DFT results

| Crystal | Space group | Functional | Result |
|---|---|---|---|
| cubic Laves phase YCo2 | Fd-3m | r2SCAN | average Bader volume of Y 14.5 Å3; average Bader volume of Co 15.8 Å3 |
| magnetoplumbite-type lead hexaaluminate | - | r2SCAN | 6s-projected electron count per Pb site in the occupied bands 1.8; centre of gravity of the occupied Pb 6s states with respect to the top of the valence band -4.76 eV; 6p-projected electron count per Pb site in the occupied bands 0.8; centre of gravity of the occupied Pb 6p states with respect to the top of the valence band -2.80 eV; 3p-projected electron count per Al site in the occupied bands 0.7; centre of gravity of the occupied Al 3p states with respect to the top of the valence band -4.52 eV |
| V5Zn | C2/m | r2SCAN | average Bader volume of V 12.9 Å3; average Bader volume of Zn 15.8 Å3 |
| BaClF6P | R3m | r2SCAN shifted to the HSE06 gap | threshold energy for direct absorption of 1 per micrometer 7.48 eV; calculated offset of the absorption onset above the band gap 0.45 eV; threshold energy for direct absorption of 10 per micrometer 7.88 eV; absorption coefficient at 589 nm from direct transitions 0.00 per μm; ideal PCE at 0.5 μm absorber thickness (direct transitions only) 0.0 % |